First-principles data

With r²SCAN+rVV10, we obtain for the etch step (*O)2SiF2 + H2O(g) → (*O)SiF2(OH) + *OH (H2O breaking the Si-O back bond) on α-quartz SiO2(0001) with 9.7 geminal silanols per nm² (1.44 nm² cell) (remark: this method missed its lab check on barriers) an activation barrier (from the adsorbed state) of 1.39 eV, a transition-state energy (relative to the separated reactants) of 0.66 eV and a reverse barrier of 1.01 eV.
Calculations on the etch step (*Si)Ge(OH)3 + HF(g) + H2O(g) → *SiH + GeF(OH)3(g) + H2O(g) (HF breaking the last Ge-Si back bond, with H2O as the proton's relay) on Si(111) terminated with one H per outermost Si atom (1.15 nm² supercell) with rev-vdW-DF2//r²SCAN+rVV10 (remark: r2SCAN+rVV10 missed its lab check on barriers) yield an activation barrier (from the adsorbed state) of 2.30 eV, a transition-state energy (relative to the separated reactants) of 1.17 eV and a reverse barrier (from the adsorbed products) of 1.82 eV.